{"compound": "amorphous InGaZnO4", "system": "O atom (neighbours Ga at 1.86 Å (which has 4 O), Zn at 1.91 Å (4 O), Ga at 1.93 Å (5 O); 2.43 Å from the defect) at interstitial H (charge 0; as H on metal; nearest metals Zn at 1.8 Å, Zn at 2.4 Å, Ga at 2.4 Å, In at 2.5 Å and In at 2.9 Å)", "method": "LAK on r²SCAN geometries", "remark": "a learned potential made the glass; this form is never the stable one in HSE06", "s contribution to the local spin moment in the PAW sphere [electrons]": 0.003, "p-orbital spin population in the atom's PAW sphere [electrons]": 0.083}
{"compound": "amorphous multicomponent oxide with In, Ga and Zn cations in a mole ratio of 1:3:2", "system": "Ga atom (neighbours O at 1.84, 1.84 and 1.89 Å; H at 1.97 Å; nearest metal Ga at 2.85 Å; 1.79 Å from the defect) at an O vacancy holding one H (charge 0; as H on metal; the missing O was bonded to 3 Ga; nearest metals Ga at 1.8 Å, Ga at 1.8 Å, Ga at 2.0 Å, Ga at 3.5 Å and Zn at 3.5 Å)", "method": "r²SCAN", "remark": "a learned potential made the glass; it may ionize in a larger cell; this form is never the stable one in HSE06", "s contribution to the local spin moment in the PAW sphere [electrons]": 0.033, "p-orbital spin population in the atom's PAW sphere [electrons]": 0.034, "d component of the site-projected spin magnetisation (PAW sphere) [electrons]": 0.014}
{"compound": "amorphous GaZnO_x (Ga/Zn = 1/1)", "system": "H atom (neighbours Zn at 1.73 Å (which has 4 O), Zn at 2.00 Å (4 O); nearest O at 2.56 and 2.62 Å) with the most spin in its sphere at interstitial H (charge 0; as H on metal; nearest metals Zn at 1.7 Å, Zn at 2.0 Å, Ga at 3.0 Å, Ga at 3.1 Å and Ga at 3.1 Å)", "method": "LAK on r²SCAN geometries", "remark": "a learned potential made the glass; this form is never the stable one in HSE06", "s contribution to the local spin moment in the PAW sphere [electrons]": 0.198}
{"compound": "amorphous Ga2O3", "system": "Ga atom (neighbours O at 1.77, 1.82, 1.85 and 1.88 Å; nearest metal Ga at 2.75 Å; 4.29 Å from the defect) at an O vacancy holding one H (charge 0; as H on metal; the missing O was bonded to 3 Ga; nearest metals Ga at 1.8 Å, Ga at 1.9 Å, Ga at 2.1 Å, Ga at 3.1 Å and Ga at 3.3 Å)", "method": "HSE06 on r²SCAN geometries", "remark": "a learned potential made the glass; this form is never the stable one in HSE06", "s contribution to the local spin moment in the PAW sphere [electrons]": 0.003, "p-orbital spin population in the atom's PAW sphere [electrons]": 0.000, "d component of the site-projected spin magnetisation (PAW sphere) [electrons]": 0.002}
{"compound": "amorphous GaZnO_x (Ga/Zn = 1/2)", "system": "Zn atom (neighbours O at 1.87, 1.96, 2.02 and 2.05 Å; nearest metal Zn at 2.76 Å; 4.53 Å from the defect) at an O vacancy (charge +1; the missing O was bonded to 1 Ga and 3 Zn; nearest metals Zn at 1.6 Å, Zn at 1.9 Å, Zn at 2.2 Å, Ga at 3.2 Å and Zn at 3.2 Å)", "method": "HSE06 on r²SCAN geometries", "remark": "a learned potential made the glass; this form is never the stable one in HSE06", "s contribution to the local spin moment in the PAW sphere [electrons]": 0.004, "p-orbital spin population in the atom's PAW sphere [electrons]": 0.003, "d component of the site-projected spin magnetisation (PAW sphere) [electrons]": 0.001}